Simulation summary

At the r2SCAN on HSE06 geometries level, the F_O-Zr_La complex in hexagonal La2O3 (charge +1, spin 1/2, on the O site with 6 La at a mean 2.73 Å, about C1 symmetry, nucleus: La with 7 O at 2.31 to 2.80 Å, 3.73 Å from the atom with the most spin) (remark: hardly checked against measurements for such a metal; the isotropic part lacks core polarization) shows an isotropic ¹³⁹La hyperfine coupling a of 45.9 MHz and an axial ¹³⁹La hyperfine coupling b (A∥ = a + 2b) of -0.87 MHz.

At the PBEsol on HSE06 geometries level, the La_Zr-Y_Zr complex in monoclinic ZrO2 (space group P2_1/c, no. 14) (charge -1, spin 1/2, about C1 symmetry, nucleus: La with 7 O at 2.26 to 2.45 Å, part of the defect, 2.31 Å from the atom with the most spin) (remark: this charge is never the stable one; the isotropic part lacks core polarization) shows an isotropic ¹³⁹La hyperfine coupling a of 118 MHz and an axial ¹³⁹La hyperfine coupling b (A∥ = a + 2b) of 56.5 MHz.

At the r2SCAN on HSE06 geometries level, the La_Hf-Ta_Hf complex in HfO2 (space group Pca2_1, no. 29) (charge -1, spin 1/2, about C1 symmetry, nucleus: La with 8 O at 2.21 to 2.89 Å, part of the defect, 3.57 Å from the atom with the most spin) (remark: hardly checked against measurements for such a metal; the electron may be partly the host's own; the isotropic part lacks core polarization) shows an isotropic ¹³⁹La hyperfine coupling a of -9.10 MHz and an axial ¹³⁹La hyperfine coupling b (A∥ = a + 2b) of 1.14 MHz.

According to DD-PBE0 on HSE06 geometries, La on Al's site next to Y on Al's site in α-Al2O3 (space group R-3c) (charge +1, spin 1/2, about C1 symmetry, nucleus: La with 10 O at 2.15 to 3.01 Å, part of the defect, 4.1 Å from the atom with the most spin) (remark: the isotropic part lacks core polarization) has an isotropic ¹³⁹La hyperfine coupling a of 65.2 MHz and an axial ¹³⁹La hyperfine coupling b (A∥ = a + 2b) of 50.3 MHz.

At the PBEsol on HSE06 geometries level, the La_Zr-Si_Hf complex in HfZrO4 (space group Pc, no. 7) (polar orthorhombic phase, Hf and Zr in alternate (001) planes, charge 0, spin 1/2, about C1 symmetry, nucleus: La with 8 O at 2.31 to 2.72 Å, part of the defect, 4.41 Å from the atom with the most spin) (remark: a lower, rearranged state exists; the isotropic part lacks core polarization) shows an isotropic ¹³⁹La hyperfine coupling a of -0.83 MHz and an axial ¹³⁹La hyperfine coupling b (A∥ = a + 2b) of 0.54 MHz.